Computed values

## amorphous Al₂O₃ network, reaction Al-O + HF → Al-F + H-O of one molecule with one Al-O bond, for one representative 1.79 Å Al–O bond, attacked Al coordinated by 4 O, leaving O by 3 Al, at 125° and 134° to the breaking bond
PBE0-D3(BJ) on r2SCAN+rVV10 geometries results
remark: a learned potential made the glass
calculated electronic gap of the cell at k = 0 before the gas molecule enters: 6.29 eV